Formula & Space group & System & Functional & Remark & Result \\
\hline
RbKMg₂BiSb & #44 & - & DFT (r2SCAN) & doubtful & hole mass (harmonic mean over directions) 0.501 m_e \\
AgAuTe & C2/m & S substituting for Te, 12.5% S & WC & - & density of states within about 0.4 eV of the Fermi level 0.206 states/eV per atom \\
Ru2Co3Ni & P3m1 & (11-20) surface, 3.9 Å film & hybrid DFT (HSE06) & - & computed band gap 0.0 eV \\
ZrSn₄S₇Se₃ & #156 & As replacing Se (site 1 of 3), 1 of 9 replaced & HSE06+D3(BJ) & - & computed gap between filled and empty levels 0.000 eV \\
BaAu3Si & R3m & (11-20) surface, 6.8 Å film & DFT (PBEsol) & doubtful: the cells may differ in a second way, such as a distortion that only some of them made, so their differences needn't come from the stated change & density of states within about 0.2 eV of the Fermi level 0.669 states/eV per atom \\
KAgInCl₆(100) surface & #5 & 6.9 Å thick film & DFT (PBEsol) & - & density of states within about 0.2 eV of the Fermi level 0.602 states/eV per atom \\
GaAl2P2Sb & I-4m2 & Hg substituting for Ga, 1 in 5 & DFT (r2SCAN) & - & substitution energy 1.6 eV \\
Cu2Al3 & P-3m1 & - & HISS & - & density of states within about 0.4 eV of the Fermi level 0.196 states/eV per atom \\
Mg₃Zr₄(0001) surface & #176 & 7.5 Å thick film & DFT (r2SCAN) & - & density of states within about 0.2 eV of the Fermi level 0.996 states/eV per atom \\
Ru₅Ir₄(100) surface & #139 & 16.1 Å thick film & DFT (LDA) & - & density of states within about 0.2 eV of the Fermi level 1.124 states/eV per atom \\
K₂OsO₂Cl₄(101) surface & #139 & 21.7 Å thick film & HISS & - & electron affinity 3.7 eV \\
WMo₂Se₂Te₄ & #187 & P replacing Te (site 2 of 2), 1 of 16 replaced & r2SCAN+rVV10 & - & substitution energy 0.5 eV \\
RaMgSbH & #156 & - & DFT (r2SCAN) & - & volume 27 Å³/atom \\
HP2-silicon(IV) sulfide & - & - & DD-r2SCANH & - & computed widest gap near the Fermi level 4.293 eV; computed gap between filled and empty levels 4.293 eV \\
Rh₂Sn(001) surface & #62 & 4.0 Å thick film & DFT (PBEsol) & - & work function 4.6 eV \\
MoAl(001) surface & #227 & 9.3 Å thick film & DFT (r2SCAN) & doubtful & density of states within about 0.2 eV of the Fermi level 0.448 states/eV per atom \\
KIBr₂ & #166 & - & DFT (r2SCAN) & - & energy of formation -1.2 eV/atom \\
hR24-WB3 & R-3m & - & DFT (PBEsol) & - & volume 9 Å³/atom \\
Mg₂Zn₆S₅Se₃ & #156 & Al replacing Zn (site 3 of 6), 1 of 18 replaced & DFT (PBEsol) & - & substitution energy 1.0 eV \\
Sr₂Au₃CuGa₄ & #21 & neutral vacant Au site (4-fold site), calculated in a cell of 30 atoms & hybrid DFT (HSE06) & - & density of states within about 0.4 eV of the Fermi level 0.375 states/eV per atom \\
Fr₂Se & #225 & - & GAM & doubtful & static permittivity 8 \\
SrSiF & #12 & - & HSEsol & - & computed band gap 0.9 eV \\
Ba₂SH₂ & #164 & Sb replacing S, 1 of 6 replaced & hybrid DFT (HSE06) & - & substitution energy 3.8 eV \\
Cd4ZnS4Te & C2 & - & Stillinger-Weber (force field) & - & volume 25 Å³/atom \\
BaSrSn₂O₄ & #25 & - & DFT (PBEsol) & doubtful & static permittivity 10 \\
Fe2Pd4Ni5 & C2/m & - & DFT (PBEsol) & - & net moment 0.9 μB/atom \\
Hf₂CN & #160 & neutral C self-interstitial, 28-atom supercell, referenced to the pure elements & optB88-vdW & doubtful: it includes the strain energy of another functional's geometry & defect formation energy 1.2 eV \\
NbMoS₂Se₂ & #187 & - & rev-vdW-DF2 & - & density of states within about 0.4 eV of the Fermi level 0.505 states/eV per atom \\
CuAg₃Zn₂Zr₂Se₈ & #5 & - & hybrid DFT (HSE06) & - & median energy of the optical transitions 4.670 eV \\
scandium triiodide & #148 & two-dimensional crystal, 1 ML & HISS & - & electron affinity 3.5 eV \\
MgMn₅O₈ & #119 & Fe replacing Mn (site 1 of 2), 1 of 10 replaced & hybrid DFT (HSE06) & not the ground state; doubtful & computed widest gap near the Fermi level 1.616 eV \\
Sc₆ZnAl₅ & #65 & neutral N interstitial, calculated in a cell of 36 atoms & hybrid DFT (HSE06) & - & density of states within about 0.4 eV of the Fermi level 0.327 states/eV per atom \\